| Compound | Space group | Case | Functional | Result |
|---|---|---|---|---|
| Ta2Hf3Ge3 | No. 193 | V_Hf^0 defect, 32-atom supercell, elemental reference states | DFT-r2SCAN | formation energy 2.68 eV |
| PH4I | P4/nmm | sheet, 1 layer | r2SCAN+D3(BJ) | ionization potential 6.20 eV |
| AlMo4Nb5 | No. 123 | - | PET-OMat-S (machine-learned potential) | formation energy -0.12 eV/atom |
| strontium selenite (001) surface | No. 11 | film 12.5 angstroms in thickness | DFT-HSE06 | calculated smallest direct gap 5.184 eV |